Calculated properties

CaCuAuSn2 (space group #10), 1 + 1 superlattice by r2SCAN+D3(BJ) => DOS within ~0.4 eV of E_F 0.354 states/eV per atom
ordered Mg0.5Cd0.5Te (space group #164), 3 + 3 superlattice by PBEsol => DOS within ~0.4 eV of E_F 0.170 states/eV per atom
HfZrCdC (space group C2/m), 2 + 2 superlattice by PBEsol => DOS within ~0.4 eV of E_F 0.416 states/eV per atom
Sr2HgSn (space group #123) by TPSS => DOS within ~0.4 eV of E_F 0.475 states/eV per atom
La2Lu2Si2O (space group #139) by HSE12s => DOS within ~0.4 eV of E_F 0.626 states/eV per atom
Pd4Ag2ZnHg (space group #123), 1 + 1 superlattice by SCAN => DOS within ~0.4 eV of E_F 0.263 states/eV per atom
PdCuSe4 (space group P2/m) by HSE06 => DOS within ~0.4 eV of E_F 0.307 states/eV per atom
YNi2B2C (space group I4/mmm) by LDA => DOS within ~0.4 eV of E_F 0.428 states/eV per atom
Ba3Ca3S5 (space group #8), 1 + 1 superlattice by SCAN+rVV10 => DOS within ~0.4 eV of E_F 0.335 states/eV per atom
Ca2Ni3CuSi2 (space group #156) by HSE06 => DOS within ~0.4 eV of E_F 0.380 states/eV per atom
TaNi3Al2 (space group #123) by vdW-DF => DOS within ~0.4 eV of E_F 0.652 states/eV per atom
Ti2In (space group Cmcm) by TM => DOS within ~0.4 eV of E_F 1.035 states/eV per atom
Pt2Pd2Ni2AlGa (space group Pmmm), 1 + 1 superlattice by PBEsol => DOS within ~0.4 eV of E_F 0.873 states/eV per atom, DOS spin polarization near E_F -18.34 %, largest local magnetic moment (spin contribution) 0.336 μ_B
MoWIr2Co4 (space group #38), 1 + 1 superlattice by TASK (remark: doubtful) => DOS within ~0.4 eV of E_F 0.692 states/eV per atom, DOS spin polarization near E_F -18.49 %, largest local magnetic moment (spin contribution) 1.396 μ_B
Ru2Pt3 (space group #166) by MS1 => DOS within ~0.4 eV of E_F 1.026 states/eV per atom
MgHf2 (space group #166) by WC => DOS within ~0.4 eV of E_F 0.669 states/eV per atom
ZrTiSSe3 (space group #8) by BEEF-vdW => DOS within ~0.4 eV of E_F 0.230 states/eV per atom
AlAg (space group P-6m2), 1 + 1 superlattice by LDA => DOS within ~0.4 eV of E_F 0.249 states/eV per atom, VRH shear modulus G 37.75 GPa, E_Hill 102.1 GPa, VRH Poisson's ratio 0.353, longitudinal sound velocity v_l (polycrystalline) 4.833 km/s, polycrystalline transverse sound velocity 2.306 km/s
3R-TaS2 (space group R3m) by LDA => DOS within ~0.4 eV of E_F 0.636 states/eV per atom
TiTaWCo (space group #216) by r2SCAN+rVV10 => DOS within ~0.4 eV of E_F 0.559 states/eV per atom
Ti2Ir2SiGe (space group #187) by HSE06 => DOS within ~0.4 eV of E_F 0.528 states/eV per atom
VSeS (space group #156), 3 + 3 superlattice by rev-vdW-DF2 => DOS within ~0.4 eV of E_F 0.634 states/eV per atom, DOS spin polarization near E_F 5.00 %, largest local magnetic moment (spin contribution) 0.543 μ_B
Nb2Fe3Pt3 (space group #47) by PBEsol => DOS within ~0.4 eV of E_F 0.736 states/eV per atom, DOS spin polarization near E_F -45.12 %, largest local magnetic moment (spin contribution) 2.274 μ_B
ordered Hf0.5Ti0.5V3 (space group #11), 2 + 2 superlattice by r2SCAN => DOS within ~0.4 eV of E_F 1.492 states/eV per atom
Ru6Co4CuNi (space group #156), 2 + 2 superlattice by r2SCAN => DOS within ~0.4 eV of E_F 0.823 states/eV per atom, DOS spin polarization near E_F -30.60 %, largest local magnetic moment (spin contribution) 1.947 μ_B
titanium tin carbide MAX phase by OFR2 => DOS within ~0.4 eV of E_F 0.497 states/eV per atom
FeNiCo6Al4 (space group #47), 1 + 1 superlattice by r2SCAN-L => DOS within ~0.4 eV of E_F 0.537 states/eV per atom, DOS spin polarization near E_F -26.12 %, largest local magnetic moment (spin contribution) 2.802 μ_B
Nb2NiPt (space group #25), 1 + 1 superlattice by LDA => DOS within ~0.4 eV of E_F 0.953 states/eV per atom
ordered Ta0.5Nb0.5 (space group #166) by HSE06 => DOS within ~0.4 eV of E_F 0.684 states/eV per atom
CdHgAs2P2 (space group #21), 2 + 2 superlattice by LDA => DOS within ~0.4 eV of E_F 0.088 states/eV per atom
Y2FeAg (space group #123) by r2SCAN => DOS within ~0.4 eV of E_F 0.920 states/eV per atom, DOS spin polarization near E_F -31.26 %, largest local magnetic moment (spin contribution) 2.472 μ_B
β-Ti3Au (space group Pm-3n) by rSCAN => DOS within ~0.4 eV of E_F 1.006 states/eV per atom